Computed values

crystal	space group	case	functional	result
Pt4 Rh4 Ru1	I4/mmm	(100) slab, film 12.2 angstroms in thickness	DFT (PBEsol)	E_surf 2.61 J m⁻²
Ba2 Cu1 O3	Immm	(100) slab, film 7.5 angstroms in thickness	DFT (r2SCAN)	work function φ 1.97 eV